HSE06 ΔSCF on r2SCAN+rVV10 geometries run on clean InP(110) slab, Si atom (in Cl3Si; bonded to 3 Cl, and to P of the surface) of reacted SiCl4 (split into Cl3Si (on P) and Cl (on In)), adsorbed at an areal density of 0.68/nm² (remark: not checked against measurements; other products may be lower) finished: Si 2p3/2 CLS relative to Si coordinated to 4 Cl in an isolated SiCl4 molecule = -2.29 eV
r2SCAN ΔSCF on r2SCAN+rVV10 geometries run on bare (110)-oriented molybdenum surface, Si atom (bonded to C and 3 Cl) of intact adsorbed SiMeCl3, adsorbed at an areal density of 0.89/nm² (remark: not checked against measurements; at best metastable, as a reacted form is lower) finished: core-level Si 2p3/2 binding-energy shift (relative to Si bonded to C and 3 Cl in gaseous SiMeCl3, after adding the adsorbate-free surface's work function) = -1.48 eV, initial-state part of the Si 2p3/2 shift (relative to Si bonded to C and 3 Cl in gaseous SiMeCl3, after adding the adsorbate-free surface's work function) = 1.21 eV, final-state (screening) part of the Si 2p3/2 shift (relative to Si bonded to C and 3 Cl in gaseous SiMeCl3, after adding the adsorbate-free surface's work function) = -2.69 eV
r2SCAN ΔSCF on r2SCAN+rVV10 geometries run on β-Si3N4(0001) with 6.0 NH2 and 6.0 NH per nm², Si atom (in a molecule with no bond to the surface; bonded to 2 H and 2 N) of intact adsorbed SiH2(NHtBu)2, coverage 0.67 per nm² (remark: not checked against measurements) finished: core-level Si 2p3/2 binding-energy shift (relative to Si bonded to 2 H and 2 N in gaseous SiH2(NHtBu)2) = -1.11 eV, initial-state part of the Si 2p3/2 shift (relative to Si bonded to 2 H and 2 N in gaseous SiH2(NHtBu)2) = -0.26 eV, final-state (screening) part of the Si 2p3/2 shift (relative to Si bonded to 2 H and 2 N in gaseous SiH2(NHtBu)2) = -0.85 eV
PBEsol ΔSCF on r2SCAN+rVV10 geometries run on Cl-terminated Si(100)-(2×1) (one Cl per dimer atom), Si atom (in SiH2; bonded to 2 H, and to Cl and Si of the surface) of reacted SiH2 (turned into ClH2Si (with Cl from the slab, on Si)), adsorbed at an areal density of 0.85/nm² (remark: not checked against measurements; other products may be lower) finished: Si 2p3/2 CLS relative to Si coordinated to 2 H in an isolated SiH2 molecule = -2.33 eV
RPBE ΔSCF on r2SCAN+rVV10 geometries run on bare TiN(100), Si atom (bonded to 3 H, and to 2 Ti of the surface) of intact adsorbed SiH3, coverage 0.86 per nm² (remark: not checked against measurements) finished: XPS chemical shift of Si 2p3/2 vs. Si bonded to 4 H in SiH4(g) (adsorbate-free surface work function added) = -4.66 eV
PBEsol ΔSCF on r2SCAN+rVV10 geometries run on uncovered, distorted (100) face of TaN in its cubic phase, Si atom (bonded to H and 3 Cl, and to Ta of the surface) of intact adsorbed SiHCl3, adsorbed at an areal density of 0.65/nm² (remark: not checked against measurements; the thin slab distorts; the surface is metastable, as it has a lower form; partly dissociated, with a bond stretched by over 18%; the slab is probably too thin, so it may be 0.4 eV off; at best metastable, as a reacted form is lower) finished: Si 2p3/2 CLS after adding the surface's pre-adsorption work function (ref. Si bonded to H and 3 Cl in SiHCl3 gas) = -4.64 eV
RPBE ΔSCF on r2SCAN+rVV10 geometries run on bare (111)-oriented iridium surface, Si atom (bonded to O and 3 C) of intact adsorbed SiMe3(OH), adsorbed at an areal density of 0.98/nm² (remark: not checked against measurements) finished: core-level Si 2p3/2 binding-energy shift (relative to Si bonded to O and 3 C in gaseous SiMe3(OH), after adding the adsorbate-free surface's work function) = -0.11 eV
PBEsol ΔSCF on r2SCAN+rVV10 geometries run on chlorinated α-Al2O3(0001) surface with 5.1 nm⁻² terminal Cl and 5.1 nm⁻² bridging OH, Si atom (in SiH3; bonded to 3 H, and to 3 O of the surface) of the adsorbed product of the step O-H* + SiH3(NiPr2) → O-SiH3* + HNiPr2, adsorbed at an areal density of 0.73/nm² (remark: not checked against measurements; the product may have lower forms) finished: ΔEB(Si 2p3/2) relative to gaseous SiH3(NiPr2) (reference Si bound to 3 H and N) = 1.72 eV
HSE06 ΔSCF on r2SCAN+rVV10 geometries run on Ge(100)-(2×1), with one H on each dimer atom, Si atom (in C4H13N2Si; bonded to H and 2 N, and to Ge of the surface) of the adsorbed product of the step Ge-H* + SiH(NMe2)3 → Ge-SiH(NMe2)2* + HNMe2, coverage 0.78 per nm² (remark: not checked against measurements; the product may have lower forms) finished: Si 2p3/2 core-electron binding-energy shift relative to Si with H and 3 N neighbours in gas-phase SiH(NMe2)3 = -1.19 eV
r2SCAN ΔSCF on r2SCAN+rVV10 geometries run on bare (110)-oriented tungsten surface, Si atom (bonded to 4 O, and to W of the surface) of intact adsorbed Si(OEt)4, adsorbed at an areal density of 0.88/nm² (remark: not checked against measurements; partly dissociated, with a bond stretched by over 18%; at best metastable, as a reacted form is lower) finished: core-level Si 2p3/2 binding-energy shift (relative to Si bonded to 4 O in gaseous Si(OEt)4, after adding the adsorbate-free surface's work function) = -0.92 eV, initial-state part of the Si 2p3/2 shift (relative to Si bonded to 4 O in gaseous Si(OEt)4, after adding the adsorbate-free surface's work function) = 2.03 eV, final-state (screening) part of the Si 2p3/2 shift (relative to Si bonded to 4 O in gaseous Si(OEt)4, after adding the adsorbate-free surface's work function) = -2.95 eV
RPBE ΔSCF on r2SCAN+rVV10 geometries run on bare (111)-oriented palladium surface, Si atom (in H6NSi3; bonded to 2 H and N, and to 3 Pd of the surface; one of 3 alike) of reacted trisilylamine (split into H6NSi3 (on Pd) and 3 × H (on Pd)), adsorbed at an areal density of 0.95/nm² (remark: not checked against measurements; other products may be lower) finished: ΔBE(Si 2p3/2) vs. Si bonded to 3 H and N in SiH3(NSi2H6)(g) (adsorbate-free surface work function added) = -1.82 eV
HSE06 ΔSCF on r2SCAN+rVV10 geometries run on dehydrated amorphous SiO2 surface exposing strained silicon atoms and bearing 1.4 free OH groups per square nanometer, Si atom (in C2H8NSi; bonded to 2 H and N, and to O of the surface) of reacted SiH3(NMe2) (split into C2H8NSi (on O) and H (on Si)), adsorbed at an areal density of 0.69/nm² (remark: not checked against measurements; one small patch, and a learned potential made the glass; the surface is metastable, as it has a lower form; other products may be lower) finished: core-level Si 2p3/2 binding-energy shift (relative to Si bonded to 3 H and N in gaseous SiH3(NMe2)) = 0.61 eV
r2SCAN ΔSCF on r2SCAN+rVV10 geometries run on bare diamond(100), with symmetric dimers (2×1), Si atom (in SiH3; bonded to 3 H, and to C of the surface) of reacted SiH4 (split into SiH3 (on C) and H (on C)), coverage 0.99 per nm² (remark: not checked against measurements; other products may be lower) finished: Si 2p3/2 CLS relative to Si coordinated to 4 H in an isolated SiH4 molecule = -1.17 eV, Si 2p3/2 initial-state shift vs. Si bound to 4 H in SiH4(g) = 0.75 eV, final-state contribution to the Si 2p3/2 core-level shift relative to Si bonded to 4 H in gas-phase SiH4 = -1.92 eV
HSE06 ΔSCF on r2SCAN+rVV10 geometries run on amorphous HfO2 surface at a coverage of 6.7 OH per nm², Si atom (bonded to F and 3 C) of intact adsorbed SiMe3F, adsorbed at an areal density of 0.84/nm² (remark: not checked against measurements; one small patch, and a learned potential made the glass) finished: core-level Si 2p3/2 binding-energy shift (relative to Si bonded to F and 3 C in gaseous SiMe3F) = -0.43 eV
r2SCAN ΔSCF on r2SCAN+rVV10 geometries run on bare (111)-oriented platinum surface, Si atom (in C2H6Si; bonded to 2 C, and to 2 Pt of the surface) of the adsorbed product of the step SiMe3* → SiMe2* + Me* (earlier: SiMe3(NMe2) dissociates at its bond to NMe2), adsorbed at an areal density of 0.94/nm² (remark: not checked against measurements; the program warned about the relaxation's electronic state; the product may have lower forms) finished: core-level Si 2p3/2 binding-energy shift (relative to Si bonded to N and 3 C in gaseous SiMe3(NMe2), after adding the adsorbate-free surface's work function) = -0.62 eV, initial-state part of the Si 2p3/2 shift (relative to Si bonded to N and 3 C in gaseous SiMe3(NMe2), after adding the adsorbate-free surface's work function) = 2.32 eV, final-state (screening) part of the Si 2p3/2 shift (relative to Si bonded to N and 3 C in gaseous SiMe3(NMe2), after adding the adsorbate-free surface's work function) = -2.94 eV
PBEsol ΔSCF on r2SCAN+rVV10 geometries run on bare (110)-oriented tantalum surface, Si atom (in C6H14NSi; bonded to N, and to 4 Ta of the surface) of reacted SiH3(NiPr2) (split into C6H14NSi (on Ta) and 3 × H (on Ta)), adsorbed at an areal density of 0.81/nm² (remark: not checked against measurements; other products may be lower) finished: ΔBE(Si 2p3/2) vs. Si bonded to 3 H and N in SiH3(NiPr2)(g) (adsorbate-free surface work function added) = -2.75 eV